compound	symmetry	case	functional	remark	work function [eV]
monoclinic Si₅CGe₄	Cm	(010) facet, 5.6 Å film	N12-SX	doubtful: this k-mesh is coarse for a metal	4.92
tetragonal TaRuRhGa	I-4m2	(100) facet, 10.3 Å film	DFT-r2SCAN	-	4.64